Rh₅ZnAl₄ (P4/mmm) | r2SCAN | 4d orbital population per Rh atom (occupied states) 8.5 | occupied Rh 4d band center relative to the Fermi level -3.13 eV | 3d orbital population per Zn atom (occupied states) 10 | occupied Zn 3d band center relative to the Fermi level -7.17 eV | 3p orbital population per Al atom (occupied states) 2.1 | occupied Al 3p band center relative to the Fermi level -4.57 eV